r2SCAN gives B substituting for Si at the coincidence interface of C54 TiSi2(001) with N-terminated TiN(111) (substituting for Si 3.7 Å from the interface plane, 1 solute per 1.38 nm², 7:19 surface-cell match, 4.2° rotation, TiN strained -3.1% and -3.6%, a < b < c setting) (remark: not checked against measurements; an idealized interface, with no sites tried inside the TiN; the solute relaxes over 1 Å off that site) a segregation energy from a substitutional site in bulk TiSi2 (negative if bound) of -1.81 eV.
PBEsol gives Mn substituting for Ti at the coincidence interface of C54 TiSi2(001) with Si-terminated 3C-SiC(111) (0.59 nm² per solute atom, 3:7 coincidence of surface unit cells, 10.7° in-plane rotation, strain in SiC of 1.6% and 1%, a-axis shortest and c-axis longest) (remark: not checked against measurements; an idealized interface, with no sites tried inside the SiC) a segregation energy from a substitutional site in bulk TiSi2 (negative if bound) (most stable site) of -0.62 eV.
r2SCAN+rVV10 predicts that Co substituting for Ti at the coincidence interface of C54 TiSi2(001) with two sheets of graphene (substituting on the most open Ti site, one solute atom per 0.59 nm², matched at 1:4 surface cells, rotated by 0.1°, graphene strained by -2.8% and -3.4%, with a the shortest axis and c the longest) (remark: not checked against measurements; an idealized interface, with no sites tried inside the graphene) has a segregation energy from a substitutional site in bulk TiSi2 (negative if bound) of -1.19 eV.
r2SCAN predicts that TiSi2 (Strukturbericht C54), (113) twin boundary, Ag on Ti site (on the Ti site 0.5 Å from the boundary plane, 1 solute atom per 0.72 nm², a < b < c setting) (remark: not checked against measurements) has a segregation energy from a substitutional site in bulk TiSi2 (negative if bound) of -0.67 eV.
r2SCAN predicts that the Si→Al substitution at the coincident-site-lattice interface of C54 TiSi2(001) and body-centered cubic Ta(110) (substituting for Si 3.1 Å from the interface plane, one solute atom per 1.18 nm², matched at 6:15 surface cells, rotated by 10.7°, Ta strained by 1.6% and 0.2%, with a the shortest axis and c the longest) (remark: not checked against measurements; an idealized interface, with no sites tried inside the Ta) has a segregation energy from a substitutional site in bulk TiSi2 (negative if bound) of -0.68 eV.
RPBE gives the C54 TiSi2(001)/wurtzite AlN(000-1) (N-terminated) coincidence interface with Ti at a substitutional Si site (one antisite per 0.79 nm² of interface, 4:9 surface-cell match, rotation angle 0.1°, AlN under 2.5% and 1.9% in-plane strain, a shortest, c longest) (remark: not checked against measurements; an idealized interface, with no sites tried inside the AlN) a segregation energy from a substitutional site in bulk TiSi2 (negative if bound) (most stable site) of -2.18 eV.